Calculated properties

## Cl6NaRuTl2 (No. 225)
HSE results
theoretical band gap Eg: 1.66 eV

## BMgPdPt2 (No. 123)
r²SCAN results
theoretical Eg (with SOC): 0.00 eV

## N2PtSe2 (No. 12)
r2SCAN+rVV10 results
theoretical band gap Eg: 1.58 eV

## HfZrGe2 (R-3m)
r²SCAN results
partial DOS of Hf 5d states at EF per eV and Hf atom: 0.19
partial DOS of Zr 4d states at EF per eV and Zr atom: 0.23
partial DOS of Ge 4s states at EF per eV and Ge atom: 0.002
partial DOS of Ge 4p states at EF per eV and Ge atom: 0.19